Computed values

compound & symmetry & system & method & remark & result \\
\hline
amorphous In-Ga-Zn-O (In:Ga:Zn = 1:4:1) & - & Ga atom (bonded to 6 O; 2.85 Å from the defect) at interstitial H (charge +1; as a hydroxyl; nearest metals Zn at 2.5 Å, Ga at 2.6 Å, In at 2.6 Å, Ga at 2.8 Å and Ga at 2.8 Å) & HSE06 on r2SCAN geometries & such values missed their lab check; a learned potential made the glass; includes a lasting rearrangement of the glass & ⁷¹Ga quadrupolar coupling constant C_Q 17.0 MHz \\
monoclinic hafnia & - & Zr–Al complex (Zr$_\text{Hf}$–Al$_\text{Hf}$), charge 0, spin 1/2, about C1 symmetry, nucleus: O with 3 Hf at 2.02 to 2.16 Å, 2.93 Å from the atom with the most spin & PBEsol on HSE06 geometries & a lower, rearranged state exists & ¹⁷O isotropic hyperfine coupling constant -2.49 MHz; axial component of the ¹⁷O hyperfine tensor, (A∥ − A$_{iso}$)/2 -6.40 MHz; oxygen-17 quadrupole coupling constant (QCC) -0.92 MHz; spin density integrated over the atom's Voronoi cell 0.040 electrons \\
MgZn7Se8 & F-43m & C on Zn's site, an ordered alloy, on the 24g site with 4 Se neighbours at a mean 2.46 Å & r2SCAN with HSE06 band edges & such peaks were too low in GaN & peak photon energy emitted if hole capture by the 0 charge state is radiative 0.71 eV \\
2H-aluminum nitride & - & S–Ca complex (S$_\text{N}$–Ca$_\text{Al}$), charge +1, spin 1/2, about Cs symmetry, nucleus: Al with 4 N at 1.87 to 1.90 Å, 4.51 Å from the atom with the most spin, mean of 2 alike & DD-PBE0 on HSE06 geometries & - & aluminum-27 nuclear quadrupole coupling eQV_zz/h -3.08 MHz; spin density integrated over the atom's Voronoi cell 0.005 electrons \\
H$_{3}$PO$_{4}$-mediated Si–N bond scission by water at the Si(NH$_{2}$)$_{2}$-NH unit of the Si(NH$_{2}$)$_{2}$NH(SiH$_{2}$NH)$_{3}$ ring (silicon nitride cluster model, aqueous phase) & - & 3 further explicit waters, etchant at 1 mol/L, associative path & ωB97M-V/SMD//B3LYP-D4 & this method missed its lab check & relative electronic energy of intermediate 3 (adduct, separated reactants as zero) -116.1 kJ mol⁻¹; electronic energy of TS4 (H transfer) relative to the separated reactants -106.7 kJ mol⁻¹; electronic energy of INT4 (adduct) relative to the separated reactants -114.1 kJ mol⁻¹; electronic energy ΔE of transition state 5 (Si–O scission) with respect to the free reactants -84.4 kJ mol⁻¹; electronic energy of the fifth intermediate (adduct) relative to the separated reactants -150.7 kJ mol⁻¹; electronic energy of the sixth transition state relative to the separated reactants (H transfer) -107.5 kJ/mol \\
fluorinated α-Al2O3(0001), with 15.3 F per nm² & - & ligand transfer F* + In(CH3)3 → CH3* + InF(CH3)2, which hands CH3 to a top Al atom (originally bonded to 3 O and 3 F), 1.37 nm² cell & rev-vdW-DF2//r2SCAN+rVV10 & r2SCAN+rVV10 missed its lab check on barriers & activation energy E$_{a}$, referenced to the adsorbed state 1.37 eV; TS energy relative to separated reactants 1.01 eV; activation energy of the reverse reaction, measured from the adsorbed products 0.76 eV; overall activation energy with desorption included, taken as the largest climb from any state to a later one 1.89 eV \\
amorphous In-Ga-Zn-O (In:Ga:Zn = 10:1:1) & - & In atom (bonded to 5 O; 3.80 Å from the defect) at an O vacancy holding one H (charge -1; as H on metal; the missing O was bonded to 4 In; nearest metals In at 2.0 Å, In at 2.4 Å, Zn at 2.6 Å, In at 2.8 Å and In at 2.8 Å) & r2SCAN meta-GGA & not checked against measurements; a learned potential made the glass; it may ionize in a larger cell; metals trap two of the electrons, and in HSE06 such forms are almost never as stable as charge +1; includes a lasting rearrangement of the glass; without the cell's charged background, about 0.2 eV higher per unit of positive charge; with the core hole its sign may differ & initial-state chemical shift of the In 1s binding energy from its mean in the defect-free film -0.26 eV; In 1s binding energy shift without final-state effects, relative to the same atom in the absence of the defect 0.04 eV \\
BN & F-43m & C on B's site next to a vacancy of B, charge 0, Cs symmetry, atom: the defect's C, with 4 N as neighbours & r2SCAN meta-GGA & - & largest wavenumber from the one-atom partial Hessian (rest of the lattice frozen) 1020 1/cm; second-highest vibrational wavenumber from the single-atom partial Hessian (all other atoms frozen) 921 1/cm; ν̃_E (softest axis, all other atoms fixed) 846 1/cm \\
Rh(acac)(cod) adsorbed on Rh(211) precovered with 11.2 B per nm² & - & 1.78 nm² cell, acac: acetylacetonate, cod: 1,5-cyclooctadiene & rev-vdW-DF2 & the surface itself rearranges & shortest Rh-Rh bond length at the adsorbate/surface interface 2.98 Å; nearest surface Rh distance from adsorbate C 2.11 Å; nearest surface B distance from adsorbate O 1.43 Å; nearest surface Rh distance from adsorbate O 2.30 Å; length of the longest C-C bond within the adsorbed species 1.54 Å; maximum Rh–O bond distance in the adsorbate 2.18 Å \\
hydroxylated (111)-oriented MgO slab with 13.1 bridged OH groups per nm² & - & C atom (in C5H5MgO3; bonded to H and 2 C; C-C 1.36 to 1.46 Å) of the adsorbed product of the step O-Mg(C5H5)* + O3 → O-Mg(C5H5O3)* (earlier: MgCp2 binds at O-H and loses Cp as CpH), coverage 1.09 per nm² & PBEsol ΔSCF on r2SCAN+rVV10 geometries & not checked against measurements; the product may have lower forms & C 1s binding energy minus that of C bonded to H, 2 C and Mg in gaseous MgCp2 -2.22 eV \\
surface obtained by adding 6.3 HF units per nm² to clean Ge(100) with p(2×2) dimer buckling & - & recoil ejection of GeF2 from the surface, kick along the outward normal to the group GeF2 as a whole, which has 2 Ge-Ge bonds to the surface and whose Ge lies 3.38 Å below the highest atom, 1.28 nm² cell at 0 K, one trajectory after a recoil of 3.928 eV & r2SCAN molecular dynamics & - & restoring force on the GeF$_{2}$ group at t = 20.8 fs 2.27 eV/Å; restoring force on the GeF$_{2}$ group at t = 43.3 fs 2.57 eV/Å; restoring force on the GeF$_{2}$ group at t = 76.3 fs 2.21 eV/Å; restoring force on the GeF$_{2}$ group at t = 142.3 fs 0.42 eV/Å; restoring force on the GeF$_{2}$ group at t = 239.8 fs -0.21 eV/Å; restoring force on the GeF$_{2}$ group at t = 314.8 fs 0.03 eV/Å \\
amorphous In-Ga-Zn-O (In:Ga:Zn = 1:3:6) & - & O atom (neighbours Zn at 1.89 Å (which has 3 O), Zn at 1.99 Å (5 O), Zn at 2.00 Å (4 O), In at 2.23 Å (5 O)), defect-free, quenched sample 5 & LAK ΔSCF on r2SCAN geometries & not checked against measurements; a learned potential made the glass & O 1s core-level shift (CLS) from the mean O binding energy in the pristine film -0.03 eV \\
Si-Si oxidation in the SiF$_{3}$-SiH$_{2}$OH silicon cluster model by H$_{2}$O$_{2}$(aq) & - & 3 further explicit waters, etchant at 1 mol/L, multistep oxidation & PBE0-D3(BJ)/SMD//B3LYP-D4 & this method missed its lab check & Gibbs energy of activation at 25 °C taken as the largest increase from the reactants or any preceding minimum 33.3 kJ mol⁻¹; lg(k/s⁻¹) per bond from Eyring theory at 25 °C and c(etchant) = 1 mol/L 7.0 \\
a-InGaZnO$_{4}$ at a low density of 5.24 g/cm³ & - & In atom (neighbours O at 2.05, 2.10, 2.21, 2.24, 2.25 and 2.50 Å; nearest metal Ga at 3.08 Å; 5.94 Å from the defect) at an O vacancy with one H 2.5 Å away (charge 0; as H on metal; the missing O was bonded to 1 In, 1 Ga and 1 Zn; the metals nearest to the vacant site are In at 2.0 Å, Zn at 2.2 Å, In at 2.6 Å, Ga at 3.1 Å and Zn at 3.1 Å) & r2SCAN meta-GGA & a learned potential made the glass; this form is never the stable one in HSE06 & s-projected atomic spin population (PAW sphere) 0.001 electrons; p spin population ρ$_{p}$ inside the atom's PAW sphere 0.000 electrons; spin-up minus spin-down d occupation in the atom's PAW sphere 0.000 electrons \\
rutile GeO2 & P42/mnm & Tc on Ge's site, charge 0, spin 3/2, about D2h symmetry, nucleus: Ge with 6 O at 1.86 to 1.91 Å, 3.46 Å from the atom with the most spin, mean of 4 alike & DD-PBE0 on HSE06 geometries & - & C$_{Q}$(⁷³Ge) 20.3 MHz; spin density integrated over the atom's Voronoi cell 0.003 electrons \\
CH$_{3}$CH(CH$_{3}$)OH* → CH$_{3}$CH(CH$_{3}$)O* + H* on Ir(111) precovered with 2.9 CH$_{2}$CHCH$_{2}$/nm² & - & 1.03 nm² cell & harmonic transition-state theory on rev-vdW-DF2 & this method missed its lab check on clean surfaces' barriers; the layer rearranges into a higher form than its reference, and a lower one may exist; may be too fast, as any rise to the separated fragments isn't counted & log10 of the forward rate constant in s⁻¹ at 200 °C 8.6; log10 of the forward rate constant in s⁻¹ at 300 °C 9.3; log10 of the forward rate constant in s⁻¹ at 400 °C 9.8 \\
silicon-I & - & Ga–Au complex (Ga$_\text{Si}$–Au$_\text{Si}$), charge -1, spin 1/2, about Cs symmetry, nucleus: Ga with 3 Si at 2.39 Å and 1 Au at 2.65 Å, part of the defect, 3.89 Å from the atom with the most spin & PBEsol on HSE06 geometries & the isotropic part lacks core polarization & isotropic hyperfine parameter a(⁶⁹Ga) -14.5 MHz; dipolar hyperfine coupling T(⁶⁹Ga) (A∥ = A$_{iso}$ + 2T) -3.09 MHz \\
amorphous In-Ga-Zn oxide (In:Ga:Zn = 4:1:1) & - & O atom (bonded to 4 In; to 3 In without the defect; 3.81 Å from the defect) at an O vacancy (charge 0; the missing O was bonded to 4 In; nearest metals In at 2.0 Å, In at 2.1 Å, In at 2.5 Å, In at 2.7 Å and Ga at 3.4 Å) & HSE06 on r2SCAN geometries & such values missed their lab check; a learned potential made the glass & ¹⁷O C_Q 3.32 MHz \\
Si$_{0.5}$Ge$_{0.5}$(100)-(2×1) slab whose dimer atoms each carry one H & - & C atom (in C9H21O3Ti; bonded to 3 H and C; one of 6 alike) of the adsorbed product of the step Si-H* + Ti(OiPr)4 → Si-Ti(OiPr)3* + iPrOH, coverage 0.82 per nm² & PBEsol ΔSCF on r2SCAN+rVV10 geometries & its lab check passed, but had no case like this; one random arrangement of the alloy; the product may have lower forms & C 1s binding energy (referenced to the vacuum level of the adsorbate-free surface, calibrated to one measured line) 289.85 eV \\
hydroxylated (0001) slab of hexagonal La$_{2}$O$_{3}$ (OH coverage: 10.0 nm⁻²) & - & C atom (in C2H5Zn; bonded to 2 H, C and Zn) of the adsorbed product of the step O-H* + ZnEt2 → O-ZnEt* + C2H6, coverage 0.83 per nm² & PBEsol ΔSCF on r2SCAN+rVV10 geometries & not checked against measurements; one of several forms of this termination; the surface is metastable, as it has a lower form; the product may have lower forms; a little less sure, as it converged slowly & carbon 1s core-level binding energy shift relative to C with 2 H, C and Zn neighbours in gaseous diethylzinc -2.05 eV \\
zincblende gallium(III) arsenide & F$\bar{4}$3m, no. 216 & C–As complex (C$_\text{As}$–As$_\text{Ga}$), charge 0, C3v symmetry, local vibrational mode: the highest of 2, 2-fold degenerate & r2SCAN meta-GGA & - & ν$_{harm}$ 525 1/cm; harmonic mode frequency ω (64-site supercell, Brillouin zone sampled at one point) 517 1/cm; harmonic LVM frequency (defect carbon as ¹³C instead of ¹²C) 506 1/cm \\
rutile SnO2 & P42/mnm & Cr on Sn's site, charge 0, spin 1, about D2h symmetry, nucleus: Sn with 6 O at 2.05 to 2.11 Å, 3.68 Å from the atom with the most spin, mean of 4 alike & HSE06 hybrid DFT & the isotropic part lacks core polarization & A(¹¹⁹Sn) principal value (smallest in magnitude) -27.4 MHz; ¹¹⁹Sn hyperfine A-tensor eigenvalue with the second-largest absolute value -27.5 MHz; principal ¹¹⁹Sn hyperfine coupling constant of largest magnitude -33.3 MHz \\
reaction Hf(N(CH3)2)2Cp(NH)* + H* → Hf(N(CH3)2)Cp(NH)* + HN(CH3)2* on Hf/N-terminated HfN(100) & - & - & r2SCAN+rVV10//rev-vdW-DF2 & the same calculation in rev-vdW-DF2 missed its lab check; the barrier may be far too high, as the path may not begin at the reactant's lowest pose & E$_{TS}$ − E$_{IS}$, with the reactants adsorbed separately as the initial state 2.13 eV \\
amorphous In-Ga-Zn-O (In:Ga:Zn = 1:1:4) & - & O atom (bonded to 1 In and 3 Zn at 1.96 to 2.18 Å), defect-free, quenched sample 5 & r2SCAN with semicore states & such values missed their lab check; a learned potential made the glass & ¹⁷O C_Q -1.38 MHz \\